compound  case  functional  remark  result
SiH2I(ads) → SiH2(ads) + I(ads) on Si-terminated CoSi2(111)  -  harmonic transition-state theory on optB88-vdW//rev-vdW-DF2  the same calculation in rev-vdW-DF2 missed its lab check on barriers  log10 of the rate constant of the forward reaction in s⁻¹ at 200 °C 11.5; log10 of the rate constant of the forward reaction in s⁻¹ at 300 °C 11.6; log10 of the rate constant of the forward reaction in s⁻¹ at 400 °C 11.7; log10(k_rev/s⁻¹) at 300 °C, per site at unit coverages 8.7
zinc-blende Si0.5Ge0.5  migration of the Sn interstitial, an ordered alloy, path: the lowest for long-range travel, charge 0  GGA-PBEsol  a rival form or path lies close; not checked against measurements  lowest eigenvalue of the saddle-point elastic dipole tensor relative to the orientation-averaged ground state (positive for lattice expansion) -9.6 eV; middle principal value of the elastic dipole difference between the transition state and the orientational average of the ground state, positive for expansion -2.3 eV; highest principal value of the activation elastic dipole tensor (saddle point minus orientation-averaged ground state, positive for expansion) 10.6 eV
OH-terminated amorphous InGaZnO4 (6.9 OH nm⁻²)  C atom (bonded to 3 H and N; one of 8 alike) of intact adsorbed Ti(NMe2)4, adsorbate coverage of 0.86 per nm²  r²SCAN+rVV10  one small patch, and a learned potential made the glass; the surface is metastable, as it has a lower form  shortest C–H bond 1.09 angstrom; d_max(C–H) 1.10 angstrom; C–N bond length 1.45 angstrom; z − z(top heavy atom of the adsorbate-free surface) 3.7 angstrom
GeCl4 adsorbed on α-cristobalite SiO2(101) with 4.9 single silanols per nm²  coverage 0.61 per nm², intact  HSE06-D3//r²SCAN+rVV10  the same calculation in r2SCAN+rVV10 missed its lab check  adsorption energy E_ads (negative = exothermic) -0.51 eV